Crystal, System, Theory, Remark, Result
gaseous Rh(CO)(CNMe), name: carbonyl(methyl isocyanide)rhodium, ωB97M-V//ωB97X-D3(BJ), -, Rh 4d component of the MO hosting the attached electron after geometry relaxation of the anion 71 %; Rh 5s component of the MO hosting the attached electron after geometry relaxation of the anion 24 %; r_rms of the extra electron's orbital in the relaxed anion 1.4 Å
gas-phase reaction Cu(dmae) → Cu + dmae, dmae: 2-dimethylaminoethoxo, a collision-limit estimate on r2SCAN-D4//PBE0-D3(BJ), not checked against measurements, upper limit of log10 k∞ (k∞ in s⁻¹) at 200 °C -13.3; upper limit of log10 k∞ (k∞ in s⁻¹) at 300 °C -8.0; upper limit of log10 k∞ (k∞ in s⁻¹) at 400 °C -4.3